Calculated properties

DFT-r2SCAN predicts that tetragonal NiCuZn6 [I4/mmm, #139] has an interband ε2 at 0.5 eV of 77, an interband ε2 at 0.75 eV of 60, an interband ε2 at 1 eV of 25, an interband ε2 at 1.25 eV of 11, an interband ε2 at 1.5 eV of 9.7 and an interband ε2 at 2 eV of 22. DFT-r2SCAN predicts that orthorhombic Th2Co2Au [Cmmm, #65] has an interband ε2 at 3 eV of 16 and an interband ε2 at 5 eV of 10. DFT-r2SCAN gives tetragonal NiRh2Zn4 [I4/mmm, #139] an interband ε2 at 0.5 eV of 38, an interband ε2 at 0.75 eV of 24, an interband ε2 at 1 eV of 38, an interband ε2 at 1.25 eV of 34, an interband ε2 at 1.5 eV of 32 and an interband ε2 at 2 eV of 19. DFT-r2SCAN gives tetragonal SrPd2Al2 [P4/nmm, #129] an interband ε2 at 3 eV of 4.1 and an interband ε2 at 5 eV of 4.1. DFT-r2SCAN gives tetragonal LaAgAl3 [I4mm, #107] an interband ε2 at 0.5 eV of 22, an interband ε2 at 0.75 eV of 52, an interband ε2 at 1 eV of 36, an interband ε2 at 1.25 eV of 33, an interband ε2 at 1.5 eV of 27 and an interband ε2 at 2 eV of 25. r²SCAN+rVV10 gives rhombohedral Y8ZnP3Te4 [R-3m, #166] an interband ε2 at 0.5 eV of 43, an interband ε2 at 0.75 eV of 30, an interband ε2 at 1 eV of 17, an interband ε2 at 1.25 eV of 9.6, an interband ε2 at 1.5 eV of 5.6 and an interband ε2 at 2 eV of 4.7. DFT-r2SCAN predicts that tetragonal Pd9AuAl2 [P4/mmm, #123] has an interband ε2 at 3 eV of 11 and an interband ε2 at 5 eV of 5.5. DFT-r2SCAN gives Sr2GaSi2 [C2/m] an interband ε2 at 3 eV of 13 and an interband ε2 at 5 eV of 7.0.